Computed values

Sr2SnF8 in C2/m, Nb substituting for Sn, 1 in 4 / r²SCAN+rVV10 (remark: doubtful: it includes the strain energy of another functional's geometry) / ΔE_sub -2.45 eV
Al4Ba2MgZn3 in P-4m2, neutral zinc on the aluminum site (site 1 of 3), 30-atom cell, from the pure elements / r²SCAN / formation energy E_f 0.27 eV